DFT results

When the step along [1-210] (that of faces tilted towards (10-10)) on the (10-11) surface of Co [P63/mmc] (unreconstructed, terrace ending in a close pair of planes, one layer high, from the vicinal (30-32) surface with terraces 12.5 Å wide, second lowest-energy edge termination in PBEsol, whose least coordinated atom is Co with 6 neighbours, for the Co atom with 6 neighbours within 2.92 Å) is calculated with DFT-PBEsol, the outward displacement from the bulk site (normal to the vicinal surface) is -0.12 Å, the mean change in its bond lengths from the bulk is -2.7 %, the centre of its occupied d states (relative to the Fermi level) is -2.02 eV and the atomic magnetic moment is 1.87 μB.